Computed values

N4NbTiW2 (space group #38) | PBEsol+DMFT | largest lasting moment of a d shell in the paramagnet: 0.037 μB | largest instantaneous moment of a d shell: 1.574 μB
As4Pd4Zr3 (space group #121) | HSE | volume: 20 Å³/atom
GeMgP2 (space group #122), point defect Cd_Ge, 1 out of 8 | r²SCAN | lattice constant a: 5.724 Å | lattice constant c: 10.92 Å | mean distance from the doped site to its 4 nearest neighbours: 2.548 Å | change in volume per atom: 1.746 %
AgCu3In (space group #2), (001)-oriented surface, film 6.1 angstroms in thickness | N12 (remark: doubtful: it includes the strain energy of another functional's geometry) | surface energy: 1.0 J/m2
Si6V2W (space group #21) | HSE | formation energy: -0.5 eV/atom
CaLa3Pt8 (space group #160), neutral point defect La_Pt (site 4 of 4), 48-site supercell, all Δμ = 0 relative to the elemental phases | HSE (remark: doubtful: it includes the strain energy of another functional's geometry) | formation energy: 2.8 eV
AuCsTe2Zn (space group #12), point defect Cu_Zn, 1 out of 6 | SevenNet-0 (machine-learned potential) | substitution energy: 0.7 eV
AlCuZn2 (space group #59) | r²SCAN | density of states within about 0.2 eV of the Fermi level: 0.191 states/eV per atom
CsCu4S3 (space group #123), neutral point defect Va_Cu, 32-atom supercell | HSE12s | density of states within about 0.4 eV of the Fermi level: 0.413 states/eV per atom
Cd2HgMnTe4 (space group #25), point defect Bi_Mn, 1 out of 4 | Hartree-Fock | computed gap between filled and empty levels: 4.636 eV
InNiRuZr (space group #216), (110)-oriented surface, film 6.7 angstroms in thickness | HSE | density of states within about 0.2 eV of the Fermi level: 0.604 states/eV per atom
Au2Pb2Sn2Sr3 (space group #8) | r²SCAN | bulk modulus: 45 GPa
MoSiTa (space group #46), (010)-oriented surface, film 12.0 angstroms in thickness | HISS (remark: doubtful: it includes the strain energy of another functional's geometry) | surface energy: 3.4 J/m2
Nb12MoW3 (space group I4/mmm) | r²SCAN | density of states within about 0.4 eV of the Fermi level: 1.079 states/eV per atom | energy of mixing from Nb3Mo and Nb3W in the P4/mmm structure: -0.382 meV/atom
Al2Ti (space group #141), point defect Mo_Al (next to 8 Al and 4 Ti), 1 out of 16 | r²SCAN | density of states within about 0.4 eV of the Fermi level: 0.464 states/eV per atom
NiRhVZn (space group #99), (110)-oriented surface, film 5.7 angstroms in thickness | GGA-PBEsol | work function: 4.8 eV